DFT results

We ran DFT (r2SCAN) on VNi2Pt2 (C2/m) and found that its (ρλ)_max (worst transport axis) is 13.2 ×10⁻¹⁶ Ω m² and its current spin polarization is 15 %.

When orthorhombic yttrium cobalt boride (Y2CoB10) (Pbam) is calculated with DFT (r2SCAN), the (ρλ)_max (worst transport axis) is 30.4 ×10⁻¹⁶ Ω m².

When tetragonal lanthanum iridium silver antimonide (La2Ir3AgSb4) (P-4m2) is calculated with DFT (r2SCAN), the (ρλ)_max (worst transport axis) is 56.8 ×10⁻¹⁶ Ω m².

We ran DFT (r2SCAN) on orthorhombic ZrFe6Al6 intermetallic (Immm) and found that its (ρλ)_max (worst transport axis) is 30.4 ×10⁻¹⁶ Ω m² and its current spin polarization is 3 %.